First-principles data

Li3Zn4VS8 (space group P-4)
functional: DFT (r2SCAN)
bulk modulus: 49 GPa

Heusler Co$_{2}$HfGa(110) slab
functional: DFT (r2SCAN)
work function: 4.29 eV

monoclinic Si$_{2}$Se$_{3}$S (space group Cm)
functional: r²SCAN+rVV10
volume: 27.2 Å³/atom

trigonal strontium peroxide(10-12) slab (space group P3$_{1}$21)
functional: DFT (r2SCAN)
ionization energy: 3.69 eV

orthorhombic Zr$_{3}$SiB$_{5}$ (space group Cmcm)
functional: DFT (r2SCAN)
net moment: 0.00 μB/atom

tetragonal CALYO (space group I4mm)
functional: DFT (r2SCAN)
bulk modulus: 180 GPa

triclinic AuGa$_{24}$B$_{7}$N$_{32}$ (space group P1)
functional: hybrid DFT (HSE06)
density: 5.90 g/cm³

K2(NO2)(NO3) (space group Pmn21)
functional: DFT (r2SCAN)
volume: 16.9 Å³/atom

ThPd3Au4 (space group P4mm)
functional: DFT (r2SCAN)
volume: 18.2 Å³/atom

monoclinic Al$_{2}$H$_{6}$B$_{3}$C$_{3}$P$_{5}$O$_{20}$ (space group P2$_{1}$)
functional: hybrid DFT (HSE06)
theoretical least direct gap: 6.45 eV
density: 2.37 g/cm³
energy above competing phases: 40 meV/atom

cubic Cu$_{3}$Hf$_{2}$Ta$_{2}$O$_{12}$ (space group Pn-3)
functional: r²SCAN+U
volume: 11.6 Å³/atom

K3Mn2Si2O8 (space group P-4)
functional: r²SCAN+U
density: 3.03 g/cm³
energy above competing phases: 64 meV/atom

monoclinic Co$_{3}$AlSi$_{5}$ (space group C2/c)
functional: DFT (r2SCAN)
density: 4.94 g/cm³
energy above competing phases: 32 meV/atom
cohesive energy: 4.95 eV/atom
states at Fermi level: 0.43 per eV per atom

orthorhombic Cd$_{4}$ZnO$_{5}$ (space group Cmc2$_{1}$), F$_{O}$
functional: the study of a defect (r²SCAN+rVV10, against HSE06's band edges)
defect's formation energy in mid-gap, under the growth that favours it: -1.75 eV

orthorhombic LaNiRu(001) slab (space group Imma), NM calculation
functional: DFT (PBEsol)
work function: 3.19 eV

triclinic AgSc$_{15}$O$_{16}$(SeO$_{3}$)$_{8}$ (space group P1)
functional: hybrid DFT (HSE06)
theoretical band gap with spin-orbit coupling: 2.69 eV

TaPd6Cu2 (space group P-31m), (0001) surface, slab: large
functional: RPBE
adsorption energy of O by RPBE: 1.90 eV
adsorption energy of OH by RPBE: 0.81 eV
adsorption energy of O less that of OH by RPBE: 1.09 eV

orthorhombic PdCu$_{5}$Sb$_{3}$ (space group Pmmn)
functional: DFT (r2SCAN)
density: 8.83 g/cm³
energy above competing phases: 54 meV/atom
cohesive energy: 3.52 eV/atom
states at Fermi level: 0.30 per eV per atom

rhombohedral MgSeO$_{4}$·2H$_{2}$O (space group R3)
functional: DFT (r2SCAN)
volume: 9.8 Å³/atom

orthorhombic Dy$_{2}$Ru$_{2}$Sn(112) slab (space group Immm)
functional: DFT (r2SCAN)
remark: on (112), next to Dy and Ru
barrier to splitting adsorbed N2 in r2SCAN: 0.90 eV
transition-state energy for splitting N2 in r2SCAN: -0.03 eV
energy of N2's fragments side by side in r2SCAN: -1.35 eV

rhombohedral PdHf$_{8}$Ge$_{4}$Te$_{8}$ (space group R3m)
functional: DFT (r2SCAN)
density: 8.51 g/cm³
energy above competing phases: 86 meV/atom
cohesive energy: 5.03 eV/atom
states at Fermi level: 0.28 per eV per atom

tetragonal GeSeS (space group I4$_{1}$/acd)
functional: r²SCAN+rVV10
net moment: 0.00 μB/atom

triclinic TlBi$_{23}$Al$_{8}$O$_{48}$ (space group P1)
functional: r²SCANh
volume: 15.4 Å³/atom

cubic In$_{2}$Cr$_{3}$O$_{12}$(100) slab (space group Ia-3d), NM calculation
functional: DFT (r2SCAN)
ionization energy: 7.53 eV

orthorhombic calcium indium sulfide (space group Fddd), Cd$_{In}$
functional: the study of a defect (r²SCAN+rVV10, along one configuration coordinate)
room-temperature width of the acceptor's emission band: 0.52 eV
defect's Huang-Rhys factor: 42.9

orthorhombic TbIrSi (space group Pnma)
functional: DFT (PBEsol)
shear modulus: 71 GPa
Young's modulus: 184 GPa

hexagonal CaGd$_{3}$LuSi$_{3}$O$_{13}$ (space group P6$_{3}$)
functional: r²SCAN+U ΔSCF, scaled to measurement
energy of Ce³⁺'s lowest 4f-5d absorption: 3.82 eV

Co2TiO3(TeO3) (space group P-3)
functional: r²SCAN+U+rVV10
volume: 12.5 Å³/atom

monoclinic MgGeV$_{2}$O$_{8}$ (space group C2/m)
functional: hybrid DFT (HSE06)
volume: 11.7 Å³/atom

orthorhombic Ni$_{3}$Ga$_{2}$Al (space group P2$_{1}$2$_{1}$2$_{1}$)
functional: DFT (r2SCAN)
shear modulus: 76 GPa
Young's modulus: 199 GPa

tetragonal GaAl$_{4}$N$_{5}$ (space group I-4)
functional: hybrid DFT (HSE06)
theoretical least direct gap: 4.90 eV
theoretical band gap with spin-orbit coupling: 4.59 eV

monoclinic Cu$_{2}$SiO$_{3}$ (space group C2/c)
functional: hybrid DFT (HSE06)
theoretical band gap: 3.09 eV